DFT results

A Ga atom (bonded to 4 O at 1.81 to 1.85 Å) in amorphous InGaZnO4 (cooled at 3 K/ps) (defect-free, quenched sample 4) was studied in HSE06 on r2SCAN geometries (remark: such values missed their lab check; a learned potential made the glass), where its gallium-71 quadrupolar coupling C_Q equals 28.3 MHz.
A Ga atom (bonded to 4 O; 2.92 Å from the defect) at interstitial H (charge -1; as H on metal; nearest metals Ga at 1.5 Å, Ga at 2.9 Å, Ga at 2.9 Å, Ga at 3.0 Å and Ga at 3.3 Å) in Ga2O3 with an amorphous structure was studied in HSE06 on r2SCAN geometries (remark: such values missed their lab check; a learned potential made the glass; usually not the lowest form at this charge), where its gallium-71 quadrupolar coupling C_Q equals -22.7 MHz.